Computed values

formula, space group, theory, result
YTe₂, Immm, r²SCAN+rVV10, ρλ figure of merit along the worst transport axis 256 ×10⁻¹⁶ Ω m²
Fr₂Ni₃S₄, Fmmm, HSE06, theoretical band gap 2.41 eV
Co5MnS8, F-43m, r2SCAN, Curie temperature 277 K; T_ord (mean field) 342 K; Weiss temperature -164 K; bandwidth of spin-wave excitations 52 meV; D_sw 1000 meV Å²; exchange stiffness constant 3.7 pJ/m
BaMgAgSn₂, I4̄m2, r2SCAN, interband contribution to ε_2 at 0.5 eV 9.3; interband contribution to ε_2 at 0.75 eV 15; interband contribution to ε_2 at 1 eV 9.8; interband contribution to ε_2 at 1.25 eV 19; interband contribution to ε_2 at 1.5 eV 19; interband contribution to ε_2 at 2 eV 15
Ta₇P₄, C2/m, r2SCAN, formation energy from the elements -0.82 eV/atom
Sr₂LaBiO₆, C2/m, r²SCAN with spin–orbit coupling, SOC-induced valence-band spin splitting 0.00 meV; spin-splitting coefficient α_VB 0.00 eV Å; CB spin splitting 0.00 meV; conduction-band spin-splitting coefficient α 0.00 eV Å
CsAu₂AsSe₄, I222, r²SCAN+rVV10, m_e* along c 0.85 mₑ; effective mass of electrons along the crystallographic b axis 1.0 mₑ; effective electron mass in the a direction 1.4 mₑ
CaLa3Fe4O12, Pm, r²SCAN+U, magnetization M 0.00 μB/atom
PrYb3S6, P21/m, r²SCAN+rVV10, average volume per atom 22.9 Å^3/atom
NaCu3TiTe4, P-43m, r²SCAN+rVV10 shifted to the HSE06 gap, refractive index n (λ → ∞) 2.78; electronic dielectric constant 7.74; index of refraction n for 589 nm light 3.36; energy at which direct absorption first reaches 1 per micrometre 2.35 eV; theoretical absorption edge offset above E_g 0.41 eV; energy at which direct absorption first reaches 10 per micrometre 2.45 eV
LaTaON₂, Fmmm, r2SCAN, m_e* along c 0.22 mₑ; effective electron mass in the a direction 0.47 mₑ; effective mass of electrons along the crystallographic b axis 0.99 mₑ
Ag3Au4Ge, I4/mmm, r2SCAN, number of 4d electrons per silver atom in filled states 9.9; barycentre of the filled part of the Ag 4d band referenced to the Fermi energy -4.71 eV; number of 5d electrons per gold atom in filled states 9.7; barycentre of the filled part of the Au 5d band referenced to the Fermi energy -4.47 eV; number of 4s electrons per germanium atom in filled states 1.8; barycentre of the filled part of the Ge 4s band referenced to the Fermi energy -8.19 eV
La2Ir5Ge4, Fmmm, r2SCAN, density of states at the Fermi energy including spin-orbit interaction 0.45 per eV per atom
Ba₂RuAgN, P4/mmm, r²SCAN+rVV10, color coordinate L* 75; a* coordinate in CIELAB color space 2; CIELAB b* 3; CIELAB chroma C* 3
BaCuIn₂Sn, I4mm, r2SCAN, average Bader volume per Ba atom 27.7 Å3; average Bader volume per Cu atom 19.6 Å3; average Bader volume per In atom 26.3 Å3; average Bader volume per Sn atom 32.7 Å3
K₄ZrTe₄, P4₂/nmc, r²SCAN+rVV10, electron DOS effective mass 3.7 mₑ; N_c at room temperature 1.8e+20 cm^-3; E_CB2 − E_CB1 0.00 eV; effective hole mass 2.4 mₑ; hole DOS mass m_dh 2.2 mₑ; N_v at room temperature 8e+19 cm^-3